First-principles data

Ba₁₃Sn₈Si₆As₂₂ (space group I4̄2m, no. 121), Al_Si defect, Wyckoff 8i, x = 0.08, y = 0.08, z = 0.6, growth conditions giving the defect its lowest formation energy / r2SCAN+rVV10 with HSE06 band edges / defect formation energy with EF halfway between the VBM and CBM 0.20 eV